Simulation summary

crystal  symmetry  case  theory  ΔE$_{mix}$ [meV/atom]  Ω (regular solution model) [eV per shared site]  density [g cm⁻³]  deviation from Vegard's law, (V − V$_{Vegard}$)/V$_{Vegard}$ [%]
Nb$_5$SeTe$_3$  I4/m  random mixed crystal  DFT-r2SCAN  9.8  0.118  7.97  0.5
Ba0.1Sr0.9MoO4  I41/a  random alloy  DFT-r2SCAN  2.5  0.167  4.71  0.0
V$_x$Ti$_{1-x}$B$_2$ (x = 0.75)  P6/mmm  random mixed crystal  DFT-r2SCAN  7.2  0.115  5.01  -0.1
(Y$_x$Gd$_{1-x}$)$_2$O$_3$ (x = 0.375)  Ia$\bar{3}$  random mixed crystal  DFT-r2SCAN  2.2  0.024  6.70  0.0
TiC$_{1-x}$N$_x$ (x = 0.5)  Fm$\bar{3}$m  random mixed crystal  DFT-r2SCAN  -36.2  -0.290  5.16  -0.1
Pb$_x$Mg$_{1-x}$S (x = 0.636)  Fm$\bar{3}$m  random mixed crystal  r2SCAN+rVV10  72.3  0.625  6.14  2.5
Mo$_x$W$_{1-x}$Se$_2$ (x = 0.361)  P6$_3$/mmc  random mixed crystal  r2SCAN+rVV10  -1.1  -0.014  8.31  0.0
Sc$_x$In$_{1-x}$NbO$_4$ (x = 0.5)  P2/c  random mixed crystal  DFT-r2SCAN  2.3  0.054  5.52  0.0